Computed values

1. interstitial H in a non-crystalline In-Ga-Zn mixed oxide (In:Ga:Zn = 3:1:1 by moles of metal), charge +1, H bonded to an O whose In neighbours lie at 2.27, 2.28, 2.29 Å, next O at 2.41 Å from the H: r2SCAN meta-GGA (remark: a learned potential made the glass; this method's wavenumbers just missed their lab check) harmonic O–H stretch wavenumber 3726 cm-1, O–H bond length 0.967 Å, Bader atomic charge of H 0.55 e
2. α-quartz SiO2 (space group P3221), Zr on Si's site next to interstitial H, charge 0, spin 1/2, about C1 symmetry, nucleus: Si with 4 O at 1.61 to 1.67 Å, 3.14 Å from the atom with the most spin: PBEsol on HSE06 geometries (remark: this charge is never the stable one; the isotropic part lacks core polarization) Fermi-contact hyperfine coupling a for silicon-29 -27.1 MHz, anisotropic ²⁹Si hyperfine constant b (A∥ = a + 2b) -5.12 MHz